Crystal  Space group  Case  Method  Result
monoclinic Pd$_{2}$GeO$_{6}$  C2/m  nanosheet, 2 layers  rVV10  cleavage energy 0.47 J/m^2
La2WMoC3  Cm  (010) surface, 5.1 Å film  rev-vdW-DF2  work function Φ 3.11 eV
D022 Pd$_{3}$In  -  vanadium-for-In substitution, 1 in 8  GGA-PBEsol  substitutional energy 1.16 eV
fcc Cu  -  Ge on a lattice site (GeCu), 1 in 27  WC  D(E) averaged from about 0.4 eV below to about 0.4 eV above E$_{F}$ 0.300 states/eV per atom
tetragonal Y$_{2}$O$_{2}$Te  I4/mmm  neutral Te vacancy defect (VTe), 25-atom cell, from the pure elements  GGA-PBEsol  E$_{f}$ 3.49 eV
hexagonal WMo$_{2}$VTe$_{8}$  P$\bar{6}$m2  neutral vanadium-on-Te antisite (site 1 of 4), 36-atom cell, from the pure elements  r²SCAN+rVV10  E$_{f}$ 2.75 eV
monoclinic Sb$_{6}$Se$_{4}$Te$_{5}$  C2/m  -  r²SCAN+D3(BJ)  cell volume per atom 30.6 Å³ per atom
monoclinic FeAsSb  P2/m  -  PET-OMat-S (machine-learned potential)  cell volume per atom 17.9 Å³ per atom